{"compound": "monoclinic AlIn3PAs3", "space_group": "Cm", "method": "PET-OMat-S (machine-learned potential)", "highest zone-centre vibration of the computed cell [cm⁻¹]": 243.0, "energy of mixing from In4PAs3 and Al4PAs3 in the C2/m structure [meV/atom]": 11.92}
{"compound": "rhombohedral MgLu2HfO6", "space_group": "R-3", "method": "DFT (PBEsol)", "long-wavelength refractive index (mean over directions)": 2.039, "birefringence (extraordinary less ordinary index)": -0.245}